r2SCAN predicts that an In atom (bonded to 5 O; 3.41 Å from the defect) at an O vacancy holding one H (charge +1; as H on metal; the missing O was bonded to 2 Ga and 1 Zn; nearest metals Zn at 2.2 Å, Ga at 2.2 Å, Ga at 2.4 Å, Zn at 2.8 Å and Ga at 3.2 Å) in amorphous InGaZnO₄ (a-InGaZnO₄) (remark: such values missed their lab check, which had only other elements; a learned potential made the glass) has a quadrupole coupling C_Q of ¹¹⁵In of 154 MHz and a field-gradient asymmetry η of 0.14. transition-state theory on optB88-vdW//r2SCAN+rVV10 gives H2O adsorbed on a full inhibitor layer of trimethoxy(propyl)silane (bound by Si(nPr)(OMe)3 + H* → SiC5H13O2* + CH4O; 2.8 per nm²) on a-SiO₂ (4.1 OH/nm²) (1.45 nm² cell) (remark: r2SCAN+rVV10 missed its lab check on layers' densities and losses; one patch of a glass that a learned potential made; the slab has a lower form) a Arrhenius activation energy of molecular desorption (250 °C) of 0.33 eV, a log10 of the rate constant of molecular desorption in s⁻¹ (150 °C) of 12.0 and a log10 of the rate constant of molecular desorption in s⁻¹ (250 °C) of 12.8. r2SCAN predicts that a stack of HfO2/SiO2 on Si(001) (model 2) (interface 2, the first interface of SiO2 with HfO2) (remark: one small model of the interface; the same calculation in HSE06 missed its lab check) has a valence band offset (VBM of amorphous SiO2 less that of amorphous HfO2) of -0.48 eV and a conduction band offset (CBM of amorphous HfO2 less that of amorphous SiO2) of -1.44 eV. r2SCAN gives 3C-SiC (space group F-43m) doped with 3.0×10²¹ cm⁻³ As occupying 6.25% of the C sites (periodic array of neutral dopants, at the undoped r2SCAN lattice, no spin-orbit coupling) (remark: not checked against measurements) a shift on doping of the lowest level into which the conduction band edge splits of -0.776 eV, a spectral weight of the lowest level into which the conduction band edge splits of 32 %, a shift on doping of the second-lowest level into which the conduction band edge splits of 0.080 eV and a spectral weight of the second-lowest level into which the conduction band edge splits of 66 %. r2SCAN+rVV10 gives MoCl5 adsorbed on a full inhibitor layer of 1,2,4-triazole (bound by triazole + OH* → C2H2N3* + H2O; 2.7 per nm²), less one molecule per cell, on a-Al₂O₃ (7.2 OH/nm²) (1.11 nm² cell) (remark: one patch of a glass that a learned potential made; the slab has a lower form) a shortest distance from the molecule's Cl to the surface's H of 2.21 Å, a shortest distance from the molecule's Mo to the surface's O of 2.04 Å, a height of the precursor's Mo above the undisturbed layer's top heavy atom of -0.2 Å and a net Bader charge of the adsorbed molecule of -0.19 e. r2SCAN with HSE06 band edges gives Cu on Ga's site in zinc-blende GaAs in F-43m (remark: a further charge may be stable; this method missed its lab check) a highest stable charge of 0.00 e and a lowest stable charge of -2 e. r2SCAN gives a recoil event initiated on the carbon sublattice of carborundum in F4̄3m, No. 216 (bonded to 4 Si, 184-atom cell at 0 K, kicked about 3° off [-1-1-1], 3° from pointing at a bonded neighbour, on a line that passes 0.1 Å from the Si atom 1.9 Å ahead, one trajectory after a recoil of 46.9 eV) (remark: not checked against measurements) an energy stored in the relaxed damage of 14.46 eV. RPBE predicts that Fe on Al's site in B2 NiAl in Pm-3m (remark: not checked against measurements) has a relaxation volume of -0.7 Å³, a local moment on the solute of 2.8 μB, a change in the total moment from the defect of 3.7 μB, a slope of the formation energy with tensile biaxial strain in the (001) plane of 5 meV/% and a slope of the formation energy with tensile strain under uniaxial stress along [100] of 1 meV/%. transition-state theory on RPBE with r2SCAN+rVV10's prefactor gives a single Pt adatom on a pseudomorphic Pt monolayer on Ru(0001) (remark: not checked against measurements; the added element's arrangement is assumed; only a scale, as the barrier is under 3 kT) a rate per path of hopping in the easiest direction (400 °C) of 8.9e+10 s⁻¹. r2SCAN+rVV10 predicts that atomic O adsorbed on bare C54-TiSi2(001) (coverage 0.64 per nm²) (remark: the thin slab distorts; the surface is metastable, as it has a lower form) has a net Bader charge on the adsorbate of -1.47 e, a work function change on adsorption of 0.17 eV and a magnitude of the adsorbate's Hirshfeld spin moment of 0.00 μB. r2SCAN-D4//PBE0-D3(BJ) predicts that the gas-phase reaction CoF2 + NH3 → CoF(NH2) + HF (remark: not checked against measurements; the program warned about an electronic state) has a reaction enthalpy at 298 K of 53.0 kJ/mol. PBEsol predicts that wurtzite AlN alloyed with B at 16.7% of the cation sites ((0001) film at +3% biaxial strain, one quasi-random Al40B8N48 cell) (remark: not checked against measurements) has a lattice constant a of 3.116 Å and a lattice constant c of 4.760 Å.